First-principles data

When rhombohedral barium metatitanate ((0001) in-plane biaxial strain of -1.2%) is calculated with DFT-LDA, the calculated bandgap is 2.02 eV. In experiments on BaTiO3 (P4mm), the band gap is 3.3 eV (n-type).
When trigonal NbWS₃Te [No. 156] ((0001) in-plane biaxial strain of -3%) is calculated with PBE+D3(BJ), the calculated bandgap is 0.00 eV.
When monoclinic ScGa₂Y₃N₆ [No. 12] is calculated with PBE0, the calculated bandgap is 2.73 eV.
When trigonal SnSi₄C₅ [No. 156] (+4.5% [112̄0] uniaxial strain, lateral dimensions fixed) is calculated with PBE+D3(BJ), the calculated bandgap is 0.99 eV.
We ran GGA-PBE on a two-dimensional (2D) nanosheet of ZrTiS₂Se₂ (uniaxially strained by +2% along a shortest lattice vector, transverse dimensions unchanged) (remark: doubtful: the gap is so narrow that the bands may be crossed or inverted) and found that its calculated bandgap is 0.13 eV.
When triclinic Si₅Ge₇N₁₆ [No. 1] is calculated with HSE06@PBE, the calculated bandgap is 4.80 eV.
When orthorhombic MgSiSb₂ [No. 33] is calculated with WC, the calculated bandgap is 0.68 eV.
We ran GGA-PBEsol on CdHgSSe [P3m1] (+1% biaxial strain in the (0001) plane) and found that its calculated bandgap is 0.00 eV.